Simulation summary

[DFT-r2SCAN] Cu2LiMg3 (space group P4/mmm): formation energy per atom = -0.07 eV per atom
[DFT-r2SCAN] Fe3W2Sb (space group P63/mmc): net magnetic moment μ = 1.32 Bohr magnetons per atom